Simulation summary

Compound & Symmetry & Case & Functional & Remark & Result \\
\hline
a-InGaZnO$_4$ functionalized with OH at 6.9 groups/nm² & - & surface O atom (bonded to Zn and Ga, and to C of the adsorbate; 0.4 Å below the adsorbate-free surface's top heavy atom) beside intact adsorbed CF2, coverage = 0.86/nm2 & HSE06 ΔSCF on r2SCAN+rVV10 geometries & its lab check passed, but had no case like this; one small patch, and a learned potential made the glass; the surface is metastable, as it has a lower form; a bond of the surface opens & O 1s BE (vs. E$_{vac}$ of the adsorbate-free surface, one-point calibration to experiment) 536.70 eV; O 1s BE shift from the substrate signal 2.17 eV \\
gas-phase reaction e + RuF2(CO)4 → CO⁺ + RuF2(CO)3 + 2e & - & - & r2SCAN-D4//ωB97X-D3(BJ) & not checked against measurements & thermodynamic energy threshold E$_{thr}$ at 0 K 14.83 eV \\
α-alumina & - & Pd dopant on an Al site, net magnetization 1 μB (q = -2), 0 μB (q = -3) & r2SCAN + one-dimensional multiphonon theory with HSE06 coupling & other routes probably dominate; such values missed their lab check badly, and real capture can be far faster & σ$_n$(T = 300 K) for direct multiphonon capture of an electron at a defect of charge -2 1.6e-21 cm² \\
tungsten (W) & #229 & substitutional Zn dopant & r2SCAN + defect scattering theory & spin-orbit coupling would change it & specific residual resistivity (dilute limit) 8.59 μΩ cm per at.% \\
gas-phase dissociation SnCl3(OMe)⁻ → SnCl3⁻ + OCH3 & - & - & ωB97M-V//ωB97X-D3(BJ) & not checked against measurements & dissociation energy D_0 1.15 eV \\
zinc-blende cadmium sulfide & - & interstitial C & HSE & a lower state may be missing; this method missed its lab check & q$_{min}$ (lowest stable charge state) 0.00 e \\
aqueous cleavage of the Si-O bond of Si(OSiH3)2(CH3)-OSiH3 (a cluster model of a low-k organosilicate) by water (helped by H2PO4⁻) & - & 3 added explicit waters, c(etchant) = 1 mol/L, along the associative path & ωB97M-V/C-PCM//B3LYP-D4 & this method missed its lab check & Gibbs free energy barrier at 25 °C (largest rise from the reactants or any preceding minimum) 82.0 kJ/mol; lg(k/s⁻¹) per bond from Eyring theory at 25 °C and c(etchant) = 1 mol/L -1.6 \\
N on O's site in amorphous In-Ga-Zn oxide (In:Ga:Zn = 2:3:1) & - & at an O site originally bonded to Ga at 1.86 Å, Ga at 2.06 Å, In at 2.20 Å, In at 2.23 Å & DD-PBE0 & a learned potential made the glass; not checked against measurements, and a related check on crystals missed; one site in one model & (+1/−1) CTL below the CBM 1.64 eV; (+1/−1) CTL above the VBM 2.20 eV \\
aqueous-phase oxidation of GeH$_2$(OH)-SGeH$_3$ (a model cluster for GeS$_2$) with H$_2$O$_2$ at the Ge-S bond & - & with 3 extra water molecules treated explicitly, 1 mol L⁻¹ etchant, oxidation via a multistep mechanism & LC-ωPBE-D3(BJ)/SMD//B3LYP-D4 & this method missed its lab check & reactant-complex free energy at 25 °C, referenced to the free reactants 26.4 kJ/mol; Gibbs energy of the first transition state relative to the separated reactants (S-O forms, O-O breaks and 2 H transfers, 25 °C) 192.2 kJ/mol; Gibbs energy of the first intermediate relative to the separated reactants (with the bond whole after the oxidant has split, 25 °C) -69.1 kJ/mol; ΔG(separated reactants → TS2) at 25 °C with 2 H transfers in TS2 -71.2 kJ/mol; Gibbs energy of the second intermediate relative to the separated reactants (with the bond whole after the oxidant has split, 25 °C) -107.3 kJ/mol; Gibbs energy of the third intermediate relative to the separated reactants (adduct after the oxidant has split, 25 °C) -96.5 kJ/mol \\
the reaction Al(CH3)3Cl* → Al(CH3)2Cl* + CH3* on Cu(111) & - & - & harmonic transition-state theory on RPBE//rev-vdW-DF2 & - & log10(k$_f$/s⁻¹) at 200 °C 9.9; log10(k$_f$/s⁻¹) at 300 °C 10.3; log10(k$_f$/s⁻¹) at 400 °C 10.6; log₁₀(k_−1/s⁻¹), reverse step, per site with θ = 1 for each reacting adsorbate, T = 300 °C 10.4 \\
rhombohedral LaAlO3 & R-3c & Sb on La's site & DD-RSH-CAM & - & minimum Sb–O interatomic distance in charge state +2 2.02 angstrom; off-center displacement of Sb (charge state +2) 0.67 angstrom; minimum Sb–O interatomic distance in charge state 0 2.20 angstrom; off-center displacement of Sb (charge state 0) 0.56 angstrom \\
HZO (HfZrO$_4$) & #7 & S dopant on an O site, ordered alloy, ground-state structure in each charge state & HSE & not checked against measurements & (+2/0) CTL above the VBM 1.96 eV; pressure derivative of the (+2/0) level position above the valence-band maximum -15 meV/GPa; pressure coefficient of E$_C$ − ε(+2/0) 26 meV/GPa \\
He + Br system (two neutral atoms in free space) & - & spin treatment: unrestricted, state: lowest found & scalar-relativistic r2SCAN & - & S² expectation value at an internuclear distance of 2.2 Å 0.75; S² expectation value at an internuclear distance of 2.4 Å 0.75; S² expectation value at an internuclear distance of 2.6 Å 0.75; S² expectation value at an internuclear distance of 2.8 Å 0.75 \\
gas-phase electron-impact dissociative ionization e + NFCl$_2$ → NFCl⁺ + Cl + 2e & - & - & PBE0-D3(BJ)//ωB97X-D3(BJ) & not checked against measurements & thermodynamic energy threshold E$_{thr}$ at 0 K 12.21 eV \\
C + Lu system (two neutral atoms in free space) & - & interaction energy as a fraction of the bare internuclear repulsion, lowest state identified & scalar-relativistic r2SCAN & not checked against measurements & screening function Φ(R = 1.1 Å) 0.00393; screening function Φ(R = 1.2 Å) 0.00235; screening function Φ(R = 1.3 Å) 0.00126; screening function Φ(R = 1.4 Å) 0.000486; screening function Φ(R = 1.5 Å) -6.65e-05; screening function Φ(R = 1.6 Å) -0.000456 \\
Langmuir–Hinshelwood reaction between Al(CH$_3$CH(CH$_2$)CH$_3$)3* and ScBr$_3$* yielding Al(CH$_3$CH(CH$_2$)CH$_3$)3Br* and ScBr$_2$* on the Al/Sc-terminated Al$_3$Sc(111) slab & - & - & rev-vdW-DF2 & this method missed its lab check; no saddle was found on the path & maximum energy along the proposed reaction path, relative to the separately adsorbed reactants 1.24 eV \\
silicon dangling bond back-bonded to three silicon atoms near the interface of Si$_2$N$_2$O with Si(001) & - & 1.0 Å into the Si from interface 2, total charge 0, reaction: Si-H → bare Si + H on a nearby anion & HISS + transition-state theory with a kT/h prefactor & one path at one site in one model; the same calculation in HSE06 missed its lab check & base-10 logarithm of the zero-point-corrected forward rate in s⁻¹ at 125 °C -23.5; base-10 logarithm of the zero-point-corrected forward rate in s⁻¹ at 400 °C -8.4; log10 k$_r$ (s⁻¹, ZPE-corrected, T = 125 °C) -3.2; log10 k$_r$ (s⁻¹, ZPE-corrected, T = 400 °C) 3.6 \\
AlBrI$_2$ on Al-terminated gamma-TiAl(110) & - & - & rev-vdW-DF2 & some starts fell apart, so it may be short-lived & minimum bond length from adsorbed-species aluminum to surface titanium 2.67 angstrom; shortest Al_ads–Al_surf distance 2.80 angstrom; minimum bond length from adsorbed-species bromine to surface aluminum 2.54 angstrom; minimum bond length from adsorbed-species iodine to surface aluminum 2.90 angstrom; d(Al–Br) in the adsorbate 2.58 angstrom; longest intra-adsorbate Al-I bond length 2.73 angstrom \\
4H-SiC & P63mc & interstitial Zn, 4H polytype, charge +2, no free-carrier scattering, 1e20 defects/cm³, averaged over directions & HSE06 (partly with r2SCAN force constants) + T-matrix and Boltzmann transport & the same calculation in r2SCAN missed its lab check on dopants that give free carriers; the defect's scattering is probably a little low & κ$_L$ (300 K, massless defect, IFC perturbation only) 297 W/mK \\
(010) 180° DW in polar Pca21-phase Hf$_{0.929}$Y$_{0.036}$Nb$_{0.036}$O$_2$ & - & tetragonal mode changing sign across the wall, no offset between polar layers, locally Pbca, one random occupation of a 168-site cell & LDA on r2SCAN+rVV10 geometries & not checked against measurements; its three steps pass no Nb & mean barrier for the wall to move one step, held flat (with oxygen crossing the cation plane) 296 mJ/m² \\
gas-phase electron-impact dissociative ionization CH$_2$ClCH$_2$Cl + e⁻ → CH$_2$ClCH$_2$⁺ (rearranged) + Cl + 2e⁻ & - & parent molecule: 1,2-dichloroethane & CCSD(T)//ωB97X-D3(BJ) & - & thermodynamic energy threshold E$_{thr}$ at 0 K 11.21 eV \\
silicon-I & - & substitutional S dopant, defects of charge +2, ignoring scattering from mobile carriers & r2SCAN + T-matrix and Boltzmann transport & this method missed its lab check on dopants that give free carriers & defect concentration giving Δκ$_L$/κ$_L$,0 = −10% at 300 K 2.8e+19 per cm³; defect concentration giving Δκ$_L$/κ$_L$,0 = −50% at 300 K 5e+20 per cm³ \\
amorphous Si$_3$N$_4$ with 4.3 NH$_2$ and 4.3 NH per 100 Å² of surface & - & Hf(NO3)4 adsorbed, A = 1.16 nm² per cell & HSE06-D3(BJ)//r2SCAN+rVV10 & not checked against measurements; one patch of a glass that a learned potential made; the slab has a lower form & molecular adsorption energy, E(surface + molecule) − E(surface) − E(molecule) -1.85 eV \\
atomic O adsorbed on amorphous HfO2 with 6.7 F per nm² & - & coverage 0.84 per nm² & r2SCAN+rVV10 & not checked against measurements; one small patch, and a learned potential made the glass; the surface is metastable, as it has a lower form; a bond of the surface opens & binding energy to the surface (negative if bound) -2.47 eV; adsorption energy E$_{ads}$, with ½ E(O$_2$) as the adsorbate reference 0.36 eV \\